Calculated properties

Q: What does a study of an altermagnet's splitting in HSE06 (with r2SCAN's k-mesh correction) give for Mn2O(AsO4) (C2/c)?
A: The average altermagnetic splitting ⟨ΔE⟩ from HSE06 is 0.070 eV.

Q: What does r2SCAN+rVV10 give for CuFeSiO4 (#43)?
A: The formation energy from the elements is -1.89 eV/atom.